First-principles data

amorphous SiO2 with 4.1 OH per nm², reaction Mo(CO)6 → Mo(CO)5* + CO at a full inhibitor layer of (dimethylamino)dimethyl(octyl)silane (bound by SiMe2(nOct)(NMe2) + H* → SiC10H23* + C2H7N; 2.8 per nm²), 1.45 nm² cell, gas at 10 Pa by transition-state theory on r²SCAN+rVV10 (remark: not checked against measurements; a higher saddle may lie on the way; an unconfirmed saddle; one patch of a glass that a learned potential made; the separated products may be too high; the slab has a lower form; with estimated vibrations) -> log10 of the net rate per site in s⁻¹, ignoring competing reactions (150 °C) -26.1, log10 of the net rate per site in s⁻¹, ignoring competing reactions (250 °C) -21.2, log10 of the net rate per site in s⁻¹, ignoring competing reactions (350 °C) -17.8
bare TiN(100), reaction Mo(CO)6 → Mo(CO)5* + CO* at a full inhibitor layer of (dimethylamino)dimethyl(octyl)silane (bound by SiMe2(nOct)(NMe2) → SiC12H28N* + ½ H2; 1.1 per nm²), 1.78 nm² cell, gas at 10 Pa by transition-state theory on optB88-vdW//r²SCAN+rVV10 (remark: not checked against measurements; from a constrained structure, not a true saddle; its electronic state is in doubt; the product can fall back, so it assumes a further step that takes 1 s; with estimated vibrations) -> log10 of the net rate per site in s⁻¹, ignoring competing reactions (150 °C) -5.5, log10 of the net rate per site in s⁻¹, ignoring competing reactions (250 °C) -7.5, log10 of the net rate per site in s⁻¹, ignoring competing reactions (350 °C) -8.8
clean Ru(0001) surface, reaction C12H28NSi* → CH2* + C11H26NSi* at a full inhibitor layer of (dimethylamino)dimethyl(octyl)silane (bound by SiMe2(nOct)(NMe2) → SiC12H28N* + ½ H2; 1.9 per nm²), 1.57 nm² supercell by r²SCAN+rVV10 (remark: some of the layer's molecules broke further as it was packed; the reference surface relaxed to a lower form) -> Si-C distance at the transition state (a bond that the reaction breaks) 2.10 Å, lower bound on the transition state's imaginary frequency 124 cm-1, zero-point correction to the activation barrier -0.04 eV
amorphous HfO2 with 6.7 F per nm², reaction [C4H9S]* + Ru(tmm)(CO)3 → [C4H9S]Ru(tmm)(CO)2* + CO (Ru(tmm)(CO)3 = tricarbonyl(trimethylenemethane)ruthenium) at a full inhibitor layer of butanethiol (bound by BuSH + F* → C4H9S* + HF; 4.2 per nm²), less one molecule per cell,, 1.19 nm² cell by HSE06-D3(BJ)//r²SCAN+rVV10 (remark: not checked against measurements; an unconfirmed saddle; one patch of a glass that a learned potential made; the slab has a lower form) -> transition-state energy (relative to the separated reactants) 1.23 eV, activation barrier (from the adsorbed state) 2.00 eV
W(110) + (2×1)-O(3-fold hollow) at θ = 1/2, reaction Ru(tmm)(CO)3 → Ru(tmm)(CO)2* + CO* (Ru(tmm)(CO)3 = tricarbonyl(trimethylenemethane)ruthenium) at a full inhibitor layer of (dimethylamino)trimethylsilane (bound by SiMe3(NMe2) → SiC3H9* + C2H6N*; 1.2 per nm²), less one molecule per cell,, 10 Pa gas pressure, 1.70 nm² cell by transition-state theory on optB88-vdW//r²SCAN+rVV10 (remark: not checked against measurements; from a constrained structure, not a true saddle; other bonds change too; the product can fall back, so it assumes a further step that takes 1 s; the top may be a constrained point on the way into the layer; with estimated vibrations) -> log10 of the net rate per site in s⁻¹, ignoring competing reactions (150 °C) -10.9, log10 of the net rate per site in s⁻¹, ignoring competing reactions (250 °C) -11.8, log10 of the net rate per site in s⁻¹, ignoring competing reactions (350 °C) -12.4
clean Cu(111) surface, (1-ethyl-1,4-cyclohexadiene)(ethylbenzene)ruthenium adsorbed on a full inhibitor layer of acetylacetone (enol) (bound by Hacac → C5H7O2* + ½ H2; 2.7 per nm²), less one molecule per cell,, 1.48 nm² supercell by optB88-vdW//r²SCAN+rVV10 (remark: not checked against measurements; the inhibitors move aside, over an unknown barrier) -> molecular adsorption energy (negative if bound) -1.38 eV